{"compound": "HfZrO₄", "space_group": "P1̄, No. 2", "system": "Ce on the Hf site, an ordered alloy", "method": "DFT (r2SCAN)", "closest cerium–oxygen distance, charge state -1 [Å]": 2.22, "off-center distance of the Ce dopant, charge state -1 [Å]": 0.08}
{"compound": "anatase TiO₂", "space_group": "I4₁/amd, No. 141", "system": "Ce on the Ti site", "method": "DD-RSH-CAM", "remark": "this charge state isn't settled", "closest cerium–oxygen distance, charge state +4 [Å]": 2.06, "off-center distance of the Ce dopant, charge state +4 [Å]": 0.19}
{"compound": "PbZrO3", "space_group": "Pbam", "system": "Ce on Zr's site", "method": "DD-RSH-CAM", "remark": "this charge state isn't settled", "closest cerium–oxygen distance, charge state +4 [Å]": 2.07, "off-center distance of the Ce dopant, charge state +4 [Å]": 0.13, "closest cerium–oxygen distance, charge state 0 [Å]": 2.12, "off-center distance of the Ce dopant, charge state 0 [Å]": 0.03, "closest cerium–oxygen distance, charge state -1 [Å]": 2.24, "off-center distance of the Ce dopant, charge state -1 [Å]": 0.09}
{"compound": "ZrO₂", "space_group": "P4₂/nmc, No. 137", "system": "Ce on the Zr site", "method": "DFT (r2SCAN)", "remark": "this charge state isn't settled", "closest cerium–oxygen distance, charge state +2 [Å]": 2.19, "off-center distance of the Ce dopant, charge state +2 [Å]": 0.04}